{"formula": "LuScSe3", "sg": "R-3", "xc": "optB88-vdW", "computed lowest direct bandgap [eV]": 1.56}